With r2SCAN+rVV10, we obtain for Y7FeI12 (R-3) a m(Fe) of -0.76 Bohr magnetons. Calculations on Pu$_2$Br$_8$F (C2/m, No. 12) with r2SCAN+rVV10 yield a m(Pu) of 3.68 Bohr magnetons. Calculations on rubidium hexafluorouranate(IV) (Immm, No. 71) with r2SCAN+U yield a m(U) of 1.68 Bohr magnetons. With r²SCAN, we obtain for FeCo2RhN (P4/mmm) a m(Fe) of 2.84 Bohr magnetons, a m(Co) of 1.70 Bohr magnetons, a m(Rh) of 1.06 Bohr magnetons and a m(N) of 0.11 Bohr magnetons. With r²SCAN, we obtain for Ti2Ni5Ir (Pbam) a m(Ti) of -0.05 Bohr magnetons and a m(Ir) of 0.06 Bohr magnetons. Calculations on Cs3IrF7 (P4/mbm) with r²SCAN yield a m(Ir) of 0.51 Bohr magnetons. With r²SCAN, we obtain for Sr3Ca4Zn (P4/mmm) a m(Zn) of 0.09 Bohr magnetons. Calculations on HfVSe4 (C2/m) with r2SCAN+rVV10 yield a m(V) of 1.39 Bohr magnetons. Calculations on the lithium cerium yttrium sulfide Li$_4$CeY$_3$S$_8$ (R$\bar{3}$m, No. 166) with r²SCAN yield a m(Ce) of 0.98 Bohr magnetons. With r²SCAN, we obtain for MnPd5In4 (P4/mmm) a m(Mn) of 4.18 Bohr magnetons. Calculations on intermetallic FeCo$_5$ (P$\bar{1}$, No. 2) with r²SCAN yield a m(Fe) of 2.92 Bohr magnetons. With r2SCAN+rVV10, we obtain for intermetallic NiPtBi (P$\bar{3}$m1, No. 164) a m(Ni) of 0.42 Bohr magnetons.